Computed values

TiTaSi4 (F222) / DFT-PBEsol / D(E) averaged from about 0.4 eV below to about 0.4 eV above EF 0.270 states/eV per atom
TaW2N3 (R32), Bi substituting for Ta, under +2% of biaxial strain in the (0001) plane, 1 in 4 / rev-vdW-DF2 / D(E) averaged from about 0.4 eV below to about 0.4 eV above EF 0.436 states/eV per atom
Ta3NbC4 (Cmmm), neutral Ta vacancy (site 1 of 2), 32-atom cell / DFT-PBEsol / D(E) averaged from about 0.4 eV below to about 0.4 eV above EF 0.306 states/eV per atom
orthorhombic Pd2SiGe (#26) / MS2 / D(E) averaged from about 0.4 eV below to about 0.4 eV above EF 0.258 states/eV per atom
rhombohedral antimony (#166), Sn_Sb, 1 in 32 / DFT-PBEsol (remark: doubtful) / D(E) averaged from about 0.4 eV below to about 0.4 eV above EF 0.230 states/eV per atom
Al2Cu (P-3m1), Zn substituting for Al, 25% Zn / MS2 / D(E) averaged from about 0.4 eV below to about 0.4 eV above EF 0.305 states/eV per atom
tetragonal AgAl (#123) / DFT-PBEsol / D(E) averaged from about 0.4 eV below to about 0.4 eV above EF 0.360 states/eV per atom / direction-averaged ωp 8.375 eV / ħω_p,ab 8.370 eV / intraband plasma energy for polarisation parallel to the c axis 8.386 eV / orientationally averaged ρλ figure of merit 8.009 10⁻¹⁶ Ω m² / basal-plane ρλ 7.863 10⁻¹⁶ Ω m²
triclinic Pt3Te2Se2S2 (#1) / DFT (r2SCAN) (remark: doubtful) / D(E) averaged from about 0.4 eV below to about 0.4 eV above EF 0.222 states/eV per atom
rock-salt tantalum carbide, B_C, 1 in 16 / DFT (r2SCAN) / D(E) averaged from about 0.4 eV below to about 0.4 eV above EF 0.309 states/eV per atom
trigonal Zr4Ge3Sn (#156), under +2.4% of biaxial strain in the (0001) plane (on the ordered crystal's own axes) / DFT-PBE / D(E) averaged from about 0.4 eV below to about 0.4 eV above EF 0.765 states/eV per atom
rhombohedral Zr2Hf3N5 (#166), Hf_Zr^{×}, 30-atom cell / DFT-PBEsol / D(E) averaged from about 0.4 eV below to about 0.4 eV above EF 0.302 states/eV per atom
delta-titanium hydride (#225), Mn_Ti, 1 in 8 / TPSS / D(E) averaged from about 0.4 eV below to about 0.4 eV above EF 0.416 states/eV per atom / spin polarization near EF -15.05 % / net μ_spin per cell 3.298 Bohr magnetons / largest single-site spin moment (m_max) 3.304 Bohr magnetons
monoclinic Ti3HfSi3Ge (#6) / DFT (LDA) / D(E) averaged from about 0.4 eV below to about 0.4 eV above EF 0.406 states/eV per atom
KCd13 (Fm-3c), Al substituting for Cd (12-fold site), 1 in 26 / RPBE (remark: doubtful: the k-mesh, or the interpolation on it, may be too coarse) / D(E) averaged from about 0.4 eV below to about 0.4 eV above EF 0.201 states/eV per atom
tetragonal CuYAs2 (#129) / DFT (LDA) / D(E) averaged from about 0.4 eV below to about 0.4 eV above EF 0.250 states/eV per atom
trigonal Ga2BaH2 (#164), Si_Ga, 1 in 12 / AM05 / D(E) averaged from about 0.4 eV below to about 0.4 eV above EF 0.120 states/eV per atom
trigonal ZrHfSe3Te (#156) / DFT (r2SCAN) / D(E) averaged from about 0.4 eV below to about 0.4 eV above EF 0.156 states/eV per atom
rhombohedral TaSi4C5 (#160), B_C (site 5 of 5), 20% B / DFT-PBE / D(E) averaged from about 0.4 eV below to about 0.4 eV above EF 0.277 states/eV per atom
NbMoGe4 (Pmc21) / DFT-PBEsol / D(E) averaged from about 0.4 eV below to about 0.4 eV above EF 0.371 states/eV per atom
distorted 1T-niobium ditelluride, V_Te^{×} (site 3 of 3), 27-atom cell / DFT-PBE / D(E) averaged from about 0.4 eV below to about 0.4 eV above EF 0.527 states/eV per atom
simple cubic germanium / DFT-PBEsol / D(E) averaged from about 0.4 eV below to about 0.4 eV above EF 0.463 states/eV per atom
NbGe2 (P3212), neutral Nb-on-Ge antisite, 27-atom cell / vdW-DF-cx / D(E) averaged from about 0.4 eV below to about 0.4 eV above EF 0.389 states/eV per atom
hexagonal WNbS4 (#187), Sc_Nb, 1 in 4 / PBE+rVV10L (remark: doubtful: the average over energy may be far from the value at the Fermi level itself, and can even change the other way) / D(E) averaged from about 0.4 eV below to about 0.4 eV above EF 0.278 states/eV per atom
monoclinic SnGe (#11) / DFT (LDA) / D(E) averaged from about 0.4 eV below to about 0.4 eV above EF 0.101 states/eV per atom
B27 titanium monosilicide, C_i^{×}, 32-atom cell / DFT-PBE / D(E) averaged from about 0.4 eV below to about 0.4 eV above EF 0.448 states/eV per atom
Pd2PtCo3O6 (C2/m) / DFT (r2SCAN) / D(E) averaged from about 0.4 eV below to about 0.4 eV above EF 0.148 states/eV per atom
C15 HfV2 (Fd-3m) / DFT-PBEsol / D(E) averaged from about 0.4 eV below to about 0.4 eV above EF 1.960 states/eV per atom
orthorhombic SbTe2I (#51) / DFT (r2SCAN) (remark: doubtful) / D(E) averaged from about 0.4 eV below to about 0.4 eV above EF 0.295 states/eV per atom
orthorhombic Ir2RuTiO8 (#47), Cl_O (next to 2 Ir and 1 Ru), 1 in 16 / DFT-PBE (remark: doubtful: the average over energy may be far from the value at the Fermi level itself, and can even change the other way) / D(E) averaged from about 0.4 eV below to about 0.4 eV above EF 0.522 states/eV per atom
LaBiFe2O6 (R3) / DFT-PBEsol / D(E) averaged from about 0.4 eV below to about 0.4 eV above EF 0.447 states/eV per atom / spin polarization near EF -87.75 % / largest single-site spin moment (m_max) 3.446 Bohr magnetons
rock-salt ZrC (Fm-3m), Bi substituting for Zr, 1 in 16 / DFT (r2SCAN) / D(E) averaged from about 0.4 eV below to about 0.4 eV above EF 0.222 states/eV per atom
hexagonal NbTa3Hf2N6 (#187), Ti_Nb, 1 in 4 / DFT-PBEsol / D(E) averaged from about 0.4 eV below to about 0.4 eV above EF 0.274 states/eV per atom